compound	symmetry	system	theory	remark	result
Ca4Zr4O11	No. 38	-	DFT-PBEsol	doubtful: the gap is so narrow that the bands may be crossed or inverted	calculated bandgap energy 0.0 eV
CdSiCl6	No. 148	-	PET-MAD-S 1.6 (machine-learned potential)	-	volume per atom 22 Å3/atom
Pd3Ni3Ag2AuIn6	No. 146	-	PET-OMat-S (machine-learned potential)	-	volume per atom 19 Å3/atom
VPtS2Se2	No. 6	lattice fixed to that of TaPtS2Se2	rev-vdW-DF2	-	electronic DOS in a window of about ±0.2 eV centered on the Fermi energy 0.413 states/eV per atom; spin polarization P close to the Fermi level 68.86 %; largest local spin magnetic moment μ_spin 1.060 μB
beta-oxygen	-	-	HSE06+D3	doubtful: the pseudopotential, basis or grid may have caused an error	calculated bandgap energy 4.3 eV
barium dititanate	No. 62	(100)-plane biaxial strain: +1.5%	DFT-PBEsol	-	electron band mass 1.92 m₀
AuAgSn4	No. 12	-	DFT (LDA)	doubtful	electronic DOS in a window of about ±0.4 eV centered on the Fermi energy 0.408 states/eV per atom
SNF3	No. 62	-	GLLB-SC	-	m_h* (harmonic average over directions) 3.701 m₀
Cd5Be3S7Te	No. 8	[010] axis strained uniaxially by -2%	DFT-r2SCAN	-	m_h* (harmonic average over directions) 0.560 m₀; total energy per atom referenced to zero strain 2.058 meV/atom; axial stress under uniaxial loading (tensile positive) -1.424 GPa
Zn9Se8	Fm-3m	on the lattice of Co9Se8	DFT-r2SCAN	-	calculated bandgap energy 0.0 eV
AgC6F5	Cmcm	+1.12% shear strain between [001] and [100]	HSE06+D3	-	calculated E_g^dir 4.687 eV; m_h* (harmonic average over directions) 1.025 m₀; total energy per atom referenced to zero strain 0.056 meV/atom; shear stress τ 0.038 GPa
CoPd2	No. 71	-	DFT-r2SCAN	-	magnetic moment per atom 0.9 Bohr magnetons per atom
B5AlP5As	No. 156	[11-20] axis strained uniaxially by -1.5%	DFT-PBEsol	-	electronic DOS in a window of about ±0.4 eV centered on the Fermi energy 0.139 states/eV per atom; total energy per atom referenced to zero strain 2.531 meV/atom; axial stress under uniaxial loading (tensile positive) -4.313 GPa
Au3Ni4	No. 12	↑↓↑↓ spin stacking of (010) planes	DFT-r2SCAN	-	calculated bandgap energy 0.0 eV
TaWV2S8	No. 156	-	HSE06+D3(BJ)	-	ΔE_f -1.1 eV per atom
Ti3CoPd2Ge3	No. 38	-	WC	-	calculated bandgap energy 0.0 eV